{"compound": "a-InGaZnO4", "system": "O atom (of a hydroxyl; neighbours Ga at 1.97 Å (which has 5 O), Ga at 2.09 Å (5 O), Zn at 2.35 Å (5 O); H at 0.971 Å; 0.97 Å from the defect) at interstitial H (charge -1; as a hydroxyl; nearest metals Ga at 2.5 Å, Ga at 2.5 Å, Ga at 2.8 Å, Ga at 2.9 Å and In at 3.0 Å)", "method": "r2SCAN", "remark": "such values missed their lab check; a learned potential made the glass; metals trap two of the electrons, and in HSE06 such forms are almost never as stable as charge +1; includes a lasting rearrangement of the glass", "¹⁷O NMR quadrupolar coupling parameter C_Q [MHz]": -6.61, "ηQ": 0.25}